Simulation summary

Q: What does r2SCAN+rVV10 give for GaSbS3 [Pnma] (remark: without LO-TO splitting)?
A: The highest zone-center phonon frequency is 405 cm⁻¹.

Task: estimate the r2SCAN+U and HSE06 result for Mg2FeSbO6 [R3] (remark: signs depend on the cell's orientation).
Answer: piezoelectric stress coefficient (e11) 0.02 C/m², piezoelectric stress coefficient (e14) 0.06 C/m², piezoelectric stress coefficient (e15) 0.40 C/m², piezoelectric stress coefficient (e22) 0.25 C/m², piezoelectric stress coefficient (e31) -0.11 C/m² and piezoelectric stress coefficient (e33) 0.49 C/m²

Q: What does DFT-r2SCAN give for Sn2SeS [Pmc21] (remark: signs depend on the cell's orientation)?
A: The second-harmonic coefficient (d33) is 17.6 pm/V, the second-harmonic coefficient (d31) is -9.61 pm/V and the second-harmonic coefficient (d32) is -2.01 pm/V.

Task: estimate the DFT-r2SCAN result for Co3GaAl2 [P4/mmm] (remark: without LO-TO splitting).
Answer: highest zone-center phonon frequency 416 cm⁻¹

Task: estimate the DFT-r2SCAN result for ErNiGa4 [Cmcm].
Answer: electron phonon coupling lambda 0.47, three lowest branches share of lambda 20 %, superconducting temperature without 4f moments 0.63 K, superconducting temperature anisotropic without 4f moments 0.72 K, superconducting temperature by McMillan's formula without 4f moments 0.73 K and superconducting temperature by Allen and Dynes formula without 4f moments 0.74 K

Q: What does r2SCAN with spin–orbit coupling give for n-type carriers in ordered ZnTe0.5Se0.5 [P3m1]?
A: The Seebeck coefficient at 300 K (doping 1e+18 per cm³) is -242 μV/K, the Seebeck coefficient at 300 K (doping 1e+19 per cm³) is -88 μV/K and the Seebeck coefficient at 300 K (doping 1e+20 per cm³) is -25 μV/K.

Task: estimate the HSE06 with spin–orbit coupling result for holes in Cs2LiVO4 [Cmc21] (remark: The holes are so heavy that they may hop rather than move in bands, which the calculation assumes).
Answer: highest power factor over relaxation time (300 K) 11 ×10¹⁰ W/(m K² s), highest power factor over relaxation time (600 K) 12 ×10¹⁰ W/(m K² s) and highest power factor over relaxation time (900 K) 11 ×10¹⁰ W/(m K² s)

Task: estimate the r2SCAN+U and HSE06 result for warwickite-type MgFeO(BO3).
Answer: strongest infrared line 1158 cm-1, strongest infrared line's intensity 1397 km/mol, total infrared intensity 5941 km/mol and highest polar longitudinal frequency 1469 cm-1

Q: What does DFT-r2SCAN give for Na2GeTeO6 [P-31c]?
A: The mean phonon frequency (Na) is 206 cm-1, the mean phonon frequency (Ge) is 285 cm-1, the mean phonon frequency (Te) is 256 cm-1 and the mean phonon frequency (O) is 482 cm-1.

Q: What does DFT-r2SCAN give for ZnInON [Pca2_1] (at T = 300 K)?
A: The lattice thermal conductivity within one 100 nm grain (a) is 11 W/(m K), the lattice thermal conductivity within one 100 nm grain (b) is 10 W/(m K) and the lattice thermal conductivity within one 100 nm grain (c) is 14 W/(m K).

Task: estimate the r2SCAN+rVV10 result for BaCaZnBi2 [Cmc2_1] (at T = 300 K).
Answer: cubic forces at classical thermal displacements percent of harmonic 21, four phonon percent of heat carrying phonons scattering 9 and tunnelling percent of conductivity 6

Q: What does r2SCAN+U and HSE06 give for Sr2CrTaO6 [I4/m]?
A: The highest polar longitudinal frequency is 781 cm-1.